Calculated properties

MACE-MPA-0+D3(BJ) (machine-learned potential) run on ordered Sc0.6In0.4N (space group I4/mmm), biaxially strained by +2% in the (001) plane finished: total energy per atom referenced to zero strain = 10.73 meV atom⁻¹, mean in-plane stress σ∥ (positive = tensile) = 6.964 GPa
DFT (PBE) run on NaGaSSe, sheet (remark: doubtful) finished: work function φ = 5.87 eV
DFT (PBEsol) run on SnSiC2 (space group P3m1) finished: a = 3.313 Å, c lattice constant = 5.485 Å, density ρ = 5.441 g/cm3, mean nearest-neighbor separation = 1.953 Å
DFT-LDA run on Pb3Se2Te (space group C2/m), C2/m order finished: calculated bandgap energy = 0.39 eV
revPBE run on AuCuSn2 (space group P-3m1), biaxially strained by +1.6% in the (0001) plane finished: calculated bandgap energy = 0.00 eV
rVV10 run on TiNbBr6 (space group Fm-3m), at 1 gigapascals finished: electronic DOS in a window of about ±0.2 eV centered on the Fermi energy = 0.775 states/eV per atom, near-EF spin polarization = -0.36 %, maximum spin magnetic moment on a single atom = 0.682 Bohr magnetons
PET-MAD-S 1.6 (machine-learned potential) run on Zn4CdSeTe4 (space group P4mm) finished: cell volume per atom = 28.2 Å³ per atom
rSCAN run on gallium telluride, sheet, under an in-plane biaxial strain of -1% finished: ionization energy = 5.62 eV
r2SCAN meta-GGA run on KScZr2O6 (space group Pmm2) finished: cell volume per atom = 14.4 Å³ per atom
r2SCAN meta-GGA run on Al3B5As8 (space group Cm), biaxially strained by +1% in the (010) plane finished: cell volume per atom = 17.7 Å³ per atom
DFT (PBE) run on Ru2IrNi (space group Pmm2), +1.5% uniaxial strain along [100] finished: electronic DOS in a window of about ±0.2 eV centered on the Fermi energy = 1.250 states/eV per atom, average Fermi velocity = 2.992 10⁵ m/s, total energy per atom referenced to zero strain = 3.051 meV atom⁻¹, σ_uniaxial (tensile > 0) = 5.366 GPa
DFT (PBEsol) run on ScVSiGe (space group Pmc21) finished: ΔEf = -0.52 eV atom⁻¹